First-principles data

| Crystal | Symmetry | Theory | Total EPC strength | measured |
|---|---|---|---|---|
| BaSn3 | P63/mmc, #194 | linear response in PBEsol | 0.61 | - |
| Ra2Pt | P63mc, #186 | linear response in PBEsol | 0.14 | - |
| CaZnAl3 | I4mm, #107 | linear response in PBEsol | 0.21 | - |
| SrBeGe | P63/mmc, #194 | linear response in PBEsol | 0.26 | - |
| Hf2NS | P63/mmc | linear response in PBEsol | 0.64 | - |
| Rh3SnH | Pm-3m | linear response in PBEsol | 0.36 | - |
| BaRhH8 | Fm-3m | linear response in r2SCAN | 1.45 | - |
| CaLa5Sn2 | I4/mmm, #139 | linear response in PBEsol | 0.79 | - |
| K2In7 | P-3m1, #164 | linear response in PBEsol | 0.82 | - |
| WReB | Fmmm | linear response in PBEsol | 0.78 | - |
| CaCu5 | P6/mmm, #191 | linear response in PBEsol | 0.20 | - |
| LiMg2Zr | P-6m2 | linear response in PBEsol | 0.59 | - |
| Rh2H3 | P-4m2, #115 | linear response in PBEsol | 0.51 | - |
| LaRh2P2 | P4/nmm, #129 | linear response in PBEsol | 0.58 | - |
| LiTiAl6 | Fm-3m, #225 | linear response in PBEsol | 0.29 | - |
| NaPdAg | Imma, #74 | linear response in PBEsol | 0.17 | - |
| ScRu2In | Fm-3m, #225 | linear response in PBEsol | 0.76 | - |
| C54 titanium digermanide | - | linear response in r2SCAN | 0.30 | - |
| LuZrGe | I4/mmm, #139 | linear response in PBEsol | 0.63 | - |
| CaIrIn5 | P4/mmm, #123 | linear response in PBEsol | 0.35 | - |
| CuBe3 | P63/mmc, #194 | linear response in r2SCAN | 0.43 | - |
| ScHf3BN3 | Pm-3m | linear response in PBEsol | 0.25 | - |
| LaRhSi | P213 | linear response in PBEsol | 0.35 | - |
| fluorite-type AuGa2 | - | linear response in PBEsol | 0.52 | electron–phonon coupling constant 0.442 (fluorite, single crystal, by McMillan's formula, from measured Tc, assuming mu* = 0.1) |
| cupric sulfide | F-43m, #216 | linear response in PBEsol | 0.56 | - |
| SrIrSi | P213 | linear response in PBEsol | 2.13 | - |
| ScAgHg2 | Fm-3m | linear response in PBEsol | 0.53 | - |
| NaCl-type scandium arsenide | - | linear response in PBEsol | 0.12 | - |
| PaAu2In | Fm-3m, #225 | linear response in PBEsol | 0.20 | - |
| Tl5Se3 | R-3m, #166 | linear response in PBEsol | 0.57 | - |
| MoTc2Si | Fm-3m, #225 | linear response in PBEsol | 0.54 | - |
| SrAuAl | P213, #198 | linear response in PBEsol | 0.22 | - |